DFT results

Task: estimate the r2SCAN-D4//ωB97X-D3(BJ) result for the gas-phase dissociative ionization e⁻ + Co(MeCp)(CO)2 → Co(CO)2 + MeCp⁺ + 2 e⁻ (remark: not checked against measurements; a ground state's spin is unsure).
Answer: thermochemical threshold at 0 K 11.59 eV

Q: What does PBEsol (partly with r2SCAN force constants) + T-matrix and Boltzmann transport give for Bi on Ge's site in diamond-cubic Ge (space group Fd-3m) (charge +1, no free-carrier scattering, 1e20 defects/cm³) (remark: the same calculation in r2SCAN missed its lab check on dopants that give free carriers; the host's gap nearly or wholly closes in this functional)?
A: The average defect scattering rate of 0.5 THz phonons from mass contrast alone is 0.055 ns⁻¹, the average defect scattering rate of 1 THz phonons from mass contrast alone is 1.5 ns⁻¹, the average defect scattering rate of 1.5 THz phonons from mass contrast alone is 47 ns⁻¹, the average defect scattering rate of 2 THz phonons from mass contrast alone is 43 ns⁻¹, the average defect scattering rate of 3 THz phonons from mass contrast alone is 22 ns⁻¹ and the average defect scattering rate of 4 THz phonons from mass contrast alone is 18 ns⁻¹.

Task: estimate the hybrid DFT (HSE06) result for a C–C defect pair (CSi–CSi) in beta-Si3N4 (charge +1, spin 1/2, about Cs symmetry, nucleus: N with 1 C at 1.53 Å and 2 Si at 1.76 to 1.77 Å, 2.41 Å from the atom with the most spin, mean of 2 alike).
Answer: principal component of A(¹⁴N) with the smallest absolute value 8.05 MHz, ¹⁴N HFC principal value A_ii (second largest in magnitude) 8.20 MHz, principal ¹⁴N hyperfine coupling constant of largest magnitude 14.9 MHz and core spin-polarisation contribution to the ¹⁴N Fermi contact term -1.81 MHz

Q: What does rev-vdW-DF2//r2SCAN+rVV10 give for the reaction [C4H10O2Si]H* + Ru(EtCp)2 → [C4H10O2Si]Ru(EtCp)* + EtCpH (Ru(EtCp)2 = bis(ethylcyclopentadienyl)ruthenium) at a full inhibitor layer of butyltrihydroxysilane (bound by Si(nBu)(OH)3 + H* → SiC4H11O2* + H2O; 2.8 per nm²), less one molecule per cell, on amorphous SiO2 with 4.1 OH per nm² (1.45 nm² cell) (remark: not checked against measurements; an unconfirmed saddle; one patch of a glass that a learned potential made; the slab has a lower form)?
A: The transition-state energy relative to the separated reactants is 1.12 eV and the activation barrier from the adsorbed state is 2.09 eV.